Computed values

With r²SCAN, we obtain for rhombohedral KZn(BH4)3 (#146) a calculated electronic band gap Eg in the nonpolar reference state of 6.53 eV.